First-principles data

VSe2H (R3m); rVV10; CBM effective mass: 0.89 m₀
K$_2$PbMo$_2$O$_8$ (R-3m, No. 166); r2SCAN meta-GGA (remark: doubtful); CBM effective mass: 1.54 m₀